Calculated properties

- BN [P-6m2, No. 187], sheet, 4L: r2SCAN meta-GGA (remark: doubtful) ionization potential 6.11 eV
- brookite (TiO2), (010) surface, 13.8 Å thick: GGA-PBEsol ionization potential 7.78 eV [experimental value: TiO2 (anatase, I41/amd): ionisation energy 7.3 eV (valence band maximum relative to vacuum)]
- LiCuBr2 [Pmn21], (100) surface, 6.0 Å film: DFT-LDA ionization potential 4.99 eV
- ZrS2, S_Zr^× in a sheet, 36 atoms/cell: HSE06 hybrid DFT (remark: doubtful) ionization potential 6.94 eV
- BiSbS3 [Cm], sheet, 1 layer: r2SCAN meta-GGA (remark: doubtful) ionization potential 6.47 eV
- Si2GeSn [P3m1], (11-20) surface, 8.2 Å film, hydrogen-capped: r2SCAN meta-GGA ionization potential 4.81 eV
- ordered Al0.75In0.25N (010) [Cm, No. 8], 6.4 Å thick: GGA-PBEsol ionization potential 5.65 eV
- ZnSe, (110) film, around 12 Å in thickness: HSE06@PBE ionization potential 6.34 eV